Computed values

| formula | system | functional | max. bond angle N-Sn-N [degrees] |
|---|---|---|---|
| gaseous SnH(NH2)3⁺ | doublet, cation of: triamidohydridotin | ωB97X-D3(BJ) | 116 |
| gaseous SnMe(NH2)3⁺ | doublet, cation of: triamido(methyl)tin | ωB97X-D3(BJ) | 110 |